Simulation summary

Crystal; Symmetry; System; Functional; Remark; Result
trigonal NbMoSeTe3; P3m1; biaxially strained by +3% in the (0001) plane, cell otherwise fixed; rVV10; -; "spin polarisation near the Fermi level -35.62 %; largest spin moment on one atom 0.451 μB; energy relative to the unstrained cell 19.25 meV/atom; mean in-plane stress, positive in tension 3.734 GPa"
trigonal CoCu2In2 intermetallic; P3m1; at 4 GPa; MVS; doubtful; "spin polarisation near the Fermi level -54.55 %; largest spin moment on one atom 1.343 μB"
tetragonal ordered Sc2Hf0.5Ti0.5In3; I4/mmm; -; PBEsol; -; "spin polarisation near the Fermi level 14.94 %; shear modulus (Hill average) 48.99 GPa; Young's modulus (Hill average) 123.3 GPa; Poisson's ratio (Hill average) 0.258; longitudinal speed of sound in a polycrystal 4.545 km/s; transverse speed of sound in a polycrystal 2.595 km/s"
trigonal TaMoS3Te; P3m1; biaxially strained by +2% in the (0001) plane, cell otherwise fixed; rVV10; -; "spin polarisation near the Fermi level 0.55 %; largest spin moment on one atom 0.244 μB; energy relative to the unstrained cell 8.980 meV/atom; mean in-plane stress, positive in tension 3.338 GPa"
Au2CrO2; P-3m1; on the lattice of Ag2CrO2; PBEsol; -; "spin polarisation near the Fermi level 86.78 %; largest spin moment on one atom 2.296 μB"
rhombohedral lead molybdenum fluoride PbMoF6; R-3m; fixed BaMoF6 cell; r2SCAN; -; "spin polarisation near the Fermi level 100 %; largest spin moment on one atom 1.320 μB"
Sc3CoIn2; P4/mmm; -1.2% biaxial strain in the (110) plane; PBEsol; -; "spin polarisation near the Fermi level -3.47 %; largest spin moment on one atom 0.833 μB; energy relative to the unstrained cell 2.949 meV/atom; mean in-plane stress, positive in tension -2.104 GPa"
monoclinic Ag3PdNi intermetallic; P2/m; at 16 GPa; HSE06; doubtful; "spin polarisation near the Fermi level -8.30 %; largest spin moment on one atom 1.004 μB"